Relaxed structures from a DFT study of the gas-phase abstraction Ru(cod)(CO)3 + H → Ru(cyclo[CH2CH2CHCHCH2CHCHCH])(CO)3 + H2; cod: 1,5-cyclooctadiene

They can include metastable forms and fragments. Learned potentials proposed many of the starting structures.

The reactants' complex (11 C, 13 H, 3 O and 1 Ru atoms, doublet), relaxed in ωB97X-D3(BJ):
28
pbc="F F F"
Ru 1.584 0.53 0.047
C -0.031 -0.965 -1.403
H 0.74 -1.123 -2.163
C 0.079 -1.679 -0.254
H 0.95 -2.331 -0.153
C -0.989 -1.805 0.811
H -1.976 -1.813 0.327
H -0.884 -2.794 1.284
C -0.951 -0.742 1.926
H -0.182 -1.022 2.659
H -1.914 -0.758 2.469
C -0.663 0.674 1.487
H -0.171 1.3 2.236
C -1.066 1.277 0.344
H -0.836 2.341 0.233
C -1.943 0.652 -0.72
H -2.674 -0.009 -0.236
H -2.535 1.451 -1.193
C -1.199 -0.109 -1.837
H -1.923 -0.746 -2.377
H -0.833 0.613 -2.583
C 1.429 1.713 -1.495
O 1.395 2.423 -2.392
C 3.165 -0.346 -0.552
O 4.231 -0.705 -0.785
C 2.371 1.835 1.165
O 3.01 2.555 1.792
H 1.813 -0.418 1.365
